DFT results

r2SCAN+rVV10//rev-vdW-DF2 run on atomic carbon adsorbed on ruthenium (0001) with CN preadsorbed at 3.9 per nm², 1.02 nm² cell (remark: the same calculation in rev-vdW-DF2 missed its lab check on clean surfaces) finished: formation energy (against CH4(g) and H2(g)) = 1.67 eV, change in adsorption energy from the clean surface (positive if weaker) = 0.53 eV
r²SCAN run on HfSiO4 (I41/amd), P on Si's site next to interstitial H, charge 0, Cs symmetry, local vibrational mode: the 4th highest of 6, mostly of atoms other than the defect's H and P, in a phonon gap (remark: its lab check passed, but had no case like this) finished: harmonic wavenumber = 855 cm-1, harmonic wavenumber (¹⁸O in place of ¹⁶O at an O 1.63 Å from the defect's P) = 834 cm-1
RPBE//r2SCAN+rVV10 run on otherwise H-covered 4H-SiC(0001), reaction NH2* → NH* + H* (decomposition of an adsorbed fragment; the group's H moves to a surface Si atom that is two bonds from its site) at two neighbouring top atoms (Si-NH2 and bare Si), 0.98 nm² cell (remark: r2SCAN+rVV10 missed its lab check on barriers) finished: activation barrier = 1.66 eV, reverse barrier = 0.60 eV
r²SCAN run on V_O near the a-HfO₂/a-InGaZnO₄ interface, 6.7 Å into the amorphous InGaZnO4 from interface 2, total charge +2, reaction: H in the O vacancy + H on a nearby anion → the vacancy + H2 (remark: one path at one site in one model; the H2 is bound to the site; the end is hardly a minimum; the reactants have a lower arrangement; not checked against measurements) finished: reaction energy (final less initial state) = 1.17 eV
r2SCAN ΔSCF on r2SCAN+rVV10 geometries run on (101) surface of α-cristobalite SiO₂ with a single-silanol density of 4.9 nm⁻², C atom (in C13H17HfO; bonded to 3 C and Hf; one of 2 alike) of the adsorbed product of the step O-H* + Hf(MeCp)2Me(OMe) → O-Hf(MeCp)2(OMe)* + CH4, coverage 0.61 per nm² (remark: not checked against measurements; the product may have lower forms) finished: core-level C 1s binding-energy shift (relative to C bonded to 3 C and Hf in gaseous Hf(MeCp)2Me(OMe)) = 0.28 eV, initial-state part of the C 1s shift (relative to C bonded to 3 C and Hf in gaseous Hf(MeCp)2Me(OMe)) = 0.82 eV, final-state (screening) part of the C 1s shift (relative to C bonded to 3 C and Hf in gaseous Hf(MeCp)2Me(OMe)) = -0.54 eV
r²SCAN run on O-site N dopant in amorphous InGaZnO (In/Ga/Zn = 3/2/1), charge -1, as a nitride ion, with N bonded to Ga at 1.86 Å, Ga at 1.89 Å, In at 2.08 Å (remark: a learned potential made the glass) finished: highest harmonic wavenumber of the defect's atoms, with the host held = 732 cm-1, Bader charge of that N = -1.56 e
r2SCAN+rVV10 run on 12.5 cat% Y-doped polar orthorhombic ZrO₂ (Pca21) with charge-compensating vacancies on 3.12% of the oxygen sites and dopants sequentially filling neighboring cation layers perpendicular to the c axis, stress-free, Zr28Y4O62 cell, uniform polarization reversal through the tetragonal structure (remark: not checked against measurements; the polar phase is strongly distorted; the reversed state isn't stable) finished: barrier to reach the tetragonal phase = 1.9 meV per formula unit
r2SCAN+rVV10//rev-vdW-DF2 run on the reaction WOCl4* + AlH3* → AlH3Cl* + WOCl3* on W(110) (remark: this method puts whole depositions too far uphill) finished: reaction energy (each species adsorbed separately) = -1.25 eV
transition-state theory on HSE06-D3(BJ)//r2SCAN+rVV10 run on amorphous HfO₂ with 6.7 OH/nm², reaction O-H* + Hf(NMe2)4 → O-Hf(NMe2)3* + HNMe2 (Hf(NMe2)4 = tetrakis(dimethylamido)hafnium) at a full inhibitor layer of bis(dimethylamino)dimethylsilane (bound by SiMe2(NMe2)2 + H* → SiC4H12N* + C2H7N; 1.7 per nm²), less one molecule per cell,, 1.19 nm² cell, gas at 10 Pa (remark: not checked against measurements; one patch of a glass that a learned potential made; other bonds change too; with estimated vibrations) finished: log10 of the net rate per site in s⁻¹, ignoring competing reactions (150 °C) = 4.1, log10 of the net rate per site in s⁻¹, ignoring competing reactions (250 °C) = 4.1, log10 of the net rate per site in s⁻¹, ignoring competing reactions (350 °C) = 4.0
r²SCAN run on amorphous In-Ga-Zn oxide (In:Ga:Zn = 1:2:1), 18 In atoms, defect-free, quenched sample 1 (remark: not checked against measurements; a learned potential made the glass) finished: mean initial-state In 1s binding-energy shift (of the 10 bonded to 5 O, relative to the mean of all) = 0.16 eV, mean initial-state In 1s binding-energy shift (of the 8 bonded to 6 O, relative to the mean of all) = -0.21 eV
r²SCAN run on antipolar orthorhombic (Pbca) HfO2 with Mg on 3.12% of the cation sites and compensating vacancies on 1.56% of the O sites, clamped to the polar phase's (111) plane at -3% biaxial strain, in its own lowest orientation, one quasi-random Hf31MgO63 cell (remark: not checked against measurements) finished: energy relative to the polar Pca21 film = -23.4 meV per formula unit
r2SCAN+rVV10 run on non-crystalline Si₃N₄ with 4.3 surface NH₂ and 4.3 surface NH per square nanometer, N,N-dimethylaniline adsorbed, 1.16 nm² cell (remark: not checked against measurements; one patch of a glass that a learned potential made; the reference surface relaxed to a lower form; the slab has a lower form) finished: molecular adsorption energy (negative if bound) = -0.80 eV
ωB97M-V//ωB97X-D3(BJ) run on vapor-phase conversion of SiH₂Cl₂ and SiCl₃ into SiH₂Cl and SiCl₄ by an abstraction mechanism finished: reaction enthalpy at 298 K = 4.3 kJ/mol, Gibbs energy of reaction at 100 °C and 1 bar = 9.2 kJ/mol, Gibbs energy of reaction at 200 °C and 1 bar = 10.5 kJ/mol, Gibbs energy of reaction at 300 °C and 1 bar = 11.7 kJ/mol, Gibbs energy of reaction at 400 °C and 1 bar = 12.8 kJ/mol
r2SCAN+rVV10//rev-vdW-DF2 run on surface reaction CH₃Cl_ads → CH₃_ads + Cl_ads on NiSi(111), Ni/Si termination (remark: the same calculation in rev-vdW-DF2 missed its lab check) finished: activation barrier from the adsorbed reactant = 0.36 eV, energy of the transition state relative to the gas-phase reactant = -0.09 eV
B2GP-PLYP-D3(BJ)//ωB97X-D3(BJ) run on Cl atom loss from gaseous IrF₂Cl₂ to form IrF₂Cl (remark: not checked against measurements) finished: bond dissociation energy at 0 K = 2.54 eV
r²SCAN run on Si₃Ge (space group P-4m2) in which Sb replaces 0.694% of the Si atoms (2.5×10²⁰ cm⁻³), ordered alloy, periodic array of neutral dopants, site beside 2 Si and 2 Ge, at the undoped r2SCAN lattice, site symmetry mm2, no spin-orbit coupling (remark: not checked against measurements; another form is close in energy, and other methods may prefer it) finished: number of free electrons per dopant = 1
HSE06 on r2SCAN+rVV10 geometries run on free-standing (110) slab of tetragonal (P42/nmc) ZrO₂ with 6 cation layers, indexed on a 3.6 × 3.6 × 5.2 Å cell, in-plane lattice relaxed, with areas as cut, bare (remark: not checked against measurements; the k-mesh can miss a band edge) finished: ionisation energy (mean of both faces) = 8.38 eV, electron affinity (mean of both faces) = 3.49 eV, calculated band gap (counting any surface states) = 4.89 eV
ωB97M-V//ωB97X-D3(BJ) run on gaseous Ru(C2H4)(CO)4, name: tetracarbonyl(ethylene)ruthenium finished: change in the cation's energy on relaxing from the neutral's geometry = -0.92 eV
r2SCAN+rVV10 run on adsorbate-free MgO(100), etch step *OH + *OH → *O + H2O(g) (H2O forming from OH and a neighbouring OH; once the site has reacted with 2 HCl), 1.41 nm² cell (remark: the initial surface may have a lower form) finished: highest occupied level of the slab (before the step, relative to vacuum) = -6.76 eV, lowest unoccupied level of the slab (before the step, relative to vacuum) = -2.85 eV
rev-vdW-DF2//r2SCAN+rVV10 run on H-adsorbed wurtzite ZnO(10-10) (6.0 atoms/nm², initially bare), removal of one surface atom as H2O(g), 1.34 nm² cell (remark: not checked against measurements; an upper bound) finished: removal energy (at the easiest site found, with any ligands taken from the surface) = 1.18 eV
ωB97M-V//ωB97X-D3(BJ) run on F atom loss from gas-phase RuF₂(OH)⁻ to give RuF(OH)⁻ (remark: not checked against measurements; a ground state's spin is unsure) finished: dissociation energy at 0 K = 4.16 eV
rev-vdW-DF2 run on the reaction Mo(PhEt)* + O* → Mo(cyclo[C(CHCH3)CHCHCHCHCH])* + OH* on Mo(321), PhEt: ethylbenzene (remark: this method puts whole depositions too far uphill) finished: reaction energy (each species adsorbed separately) = 0.20 eV
r2SCAN+rVV10 run on Zr₂Al₂O₇ in the amorphous state, reaction Al-O + HF → Al-F + H-O of one molecule with one Al-O bond, at one 1.74 Å bond picked for a low transition state, with the attacked Al bonded to 4 O, and the leaving O to 2 Al and 1 Zr at angles of 115° and 129° to the bond, in the product (remark: a learned potential made the glass; other bonds change too; the molecule splits at another bond first; the attacked bond doesn't fully break) finished: distance from the attacked Al to the leaving O = 1.89 Å, distance from the attacked Al to the molecule's F = 1.80 Å, distance from the molecule's F to the transferred H = 2.26 Å, distance from the leaving O to the transferred H = 1.00 Å
B2GP-PLYP-D3(BJ)//ωB97X-D3(BJ) run on gaseous Fe(C4H6)(CO), name: (butadiene)(carbonyl)iron (remark: not checked against measurements; spin-contaminated) finished: vertical ionization energy = 7.39 eV, vertical electron affinity = -0.23 eV, anion vertical detachment energy = 1.58 eV
r²SCAN run on amorphous In-Ga-Zn oxide (In:Ga:Zn = 10:1:1), In atom (bonded to 5 O; 3.65 Å from the defect) at interstitial H (charge +1; as a hydroxyl; nearest metals In at 2.6 Å, In at 2.6 Å, Ga at 2.7 Å, In at 3.1 Å and Zn at 3.2 Å) (remark: not checked against measurements; a learned potential made the glass; without the cell's charged background, about 0.2 eV higher per unit of positive charge; with the core hole its sign may differ) finished: initial-state In 1s binding-energy shift (relative to its element's mean in the defect-free film) = 0.19 eV, initial-state In 1s binding-energy shift (relative to the same atom without the defect) = 0.00 eV
r2SCAN+rVV10 run on bare TiN (100) substrate, O atom (bonded to C, and to Ti of the surface) of intact adsorbed butanal, coverage 0.86 per nm² finished: bond length O-C = 1.43 Å, bond length O-Ti (to the surface) = 1.83 Å, height above the adsorbate-free surface's top heavy atom = 1.9 Å
RPBE//rev-vdW-DF2 run on Si(CH3)2 adsorbed on Co(0001) (remark: the same calculation in rev-vdW-DF2 missed its lab check) finished: formation energy (against CH4(g), SiH4(g) and H2(g)) = 0.42 eV
r²SCAN run on amorphous indium gallium zinc oxide with an atomic ratio of In:Ga:Zn = 1:1:4, In atom (bonded to 5 O; 3.40 Å from the defect) at an O vacancy holding two H (charge +2; as one H on metal and a hydroxyl; the missing O was bonded to 1 In and 3 Zn; nearest metals Zn at 1.9 Å, Zn at 2.0 Å, Zn at 2.4 Å, In at 2.6 Å and Ga at 3.1 Å) (remark: such values missed their lab check, which had only other elements; a learned potential made the glass) finished: quadrupole coupling C_Q of ¹¹⁵In = -275 MHz, field-gradient asymmetry η = 0.25
r²SCAN run on chlorine at a Σ = 17 (410)[001] symmetrical tilt boundary in an fcc copper bicrystal, one solute atom per 0.79 nm² (remark: only its sign was checked against measurements) finished: Rice-Wang change in the work of separation per solute atom (negative if embrittling) (solute left where the cleavage finds it) = -2.83 eV, change in the work of separation per area (solute left where the cleavage finds it) = -0.57 J/m²
LDA run on layer-ordered wurtzite AlN with Sc on 33.3% of cation sites, filling one basal plane after the next adjacent one, stress-free, Al32Sc16N48 cell, single domain finished: elastic constant C11 = 310 GPa, elastic constant C12 = 132 GPa, elastic constant C13 = 134 GPa, elastic constant C33 = 254 GPa, elastic constant C44 = 70 GPa
PBEsol run on polar orthorhombic (Pca21) HfO2 with Sc on 12.5% of the cation sites and Ta on 12.5% of the cation sites, stress-free, one quasi-random Hf24Sc4Ta4O64 cell finished: mean static permittivity (at fixed strain) = 23.5, static permittivity along the long axis a (at fixed strain) = 21.1, static permittivity along b (at fixed strain) = 26.0, static permittivity along the polar axis c (at fixed strain) = 23.5
ωB97M-V//ωB97X-D3(BJ) run on gas-phase abstraction Pt(CH3)3Cp + OH → Pt(CH2)(CH3)2Cp + H2O (remark: this method missed its lab check on transition metals' reaction enthalpies) finished: reaction enthalpy at 298 K = -71.9 kJ/mol, Gibbs energy of reaction at 100 °C and 1 bar = -74.6 kJ/mol, Gibbs energy of reaction at 200 °C and 1 bar = -75.8 kJ/mol, Gibbs energy of reaction at 300 °C and 1 bar = -77.0 kJ/mol, Gibbs energy of reaction at 400 °C and 1 bar = -78.4 kJ/mol